NO at an selenium site in freestanding monolayer 2H-WSe<sub>2</sub> by r²SCAN+rVV10 (remark: a lower bound, as the guest's own compounds aren't counted; not checked against measurements) -> neutral-defect formation energy (tungsten-rich, N from gaseous N<sub>2</sub>, O from gaseous O<sub>2</sub>) 0.06 eV, neutral-defect formation energy (selenium-rich, N from gaseous N<sub>2</sub>, O from gaseous O<sub>2</sub>) 0.87 eV
Fe_Mo–H_ad defect pair in a free-standing trigonal-prismatic (2H) MoS<sub>2</sub> monolayer by rev-vdW-DF2 (remark: not checked against measurements) -> formation energy when neutral (from bcc Fe, H2 gas and bcc Mo) 3.08 eV
Y on W's site beside a vacancy of S in free-standing monolayer 2H-WS2 by HSE06 hybrid DFT (remark: a lower bound, as the guest's own compounds aren't counted; not checked against measurements) -> defect formation energy in the neutral charge state, W-rich limit, hcp Y reference 2.11 eV, defect formation energy in the neutral charge state, S-rich limit, hcp Y reference 0.74 eV